{"formula": "HgSnAs2", "sg": "I-42d", "case": "Ge substituting for Sn, 1 in 8", "xc": "DFT-r2SCAN", "lattice constant a [Å]": 6.139, "lattice constant c [Å]": 11.95, "mean distance from the doped site to its 4 nearest neighbours [Å]": 2.476, "change in volume per atom [%]": -1.400}